Simulation summary

Formula & Space group & System & Theory & Result \\
\hline
Y6Fe3Ni & Cm & double counting: fixed, bands: r2scan, kelvin: 600 & r2SCAN+DMFT at 600 K with a fixed double counting, paramagnetic & paramagnetic DMFT band gap 0.0 eV; largest screened local moment along one axis from paramagnetic DMFT 1.30 μB; largest instantaneous local magnetic moment along one axis from DMFT 2.12 μB \\
Ta2VC2 & R-3m & - & r2SCAN+DMFT at 600 K with a fixed double counting, paramagnetic & paramagnetic DMFT band gap 0.0 eV; mass enhancement m*/m from DFT+DMFT 1.10; coefficient of the T-linear electronic heat capacity per formula unit in DMFT 4.0 mJ/(mol K²); largest instantaneous local magnetic moment along one axis from DMFT 1.73 μB; largest screened local moment along one axis from paramagnetic DMFT 0.06 μB \\
SrVO3 & R-3m & double counting: following, bands: r2scan, kelvin: 600 & r2SCAN+DMFT at 600 K, paramagnetic & paramagnetic DMFT band gap 0.0 eV; largest screened local moment along one axis from paramagnetic DMFT 0.58 μB; largest instantaneous local magnetic moment along one axis from DMFT 1.61 μB \\
CoPd2Te2 & C2 & double counting: fixed, bands: r2scan, kelvin: 600 & r2SCAN+DMFT at 600 K with a fixed double counting, paramagnetic & paramagnetic DMFT band gap 0.0 eV; largest screened local moment along one axis from paramagnetic DMFT 0.85 μB; largest instantaneous local magnetic moment along one axis from DMFT 1.61 μB \\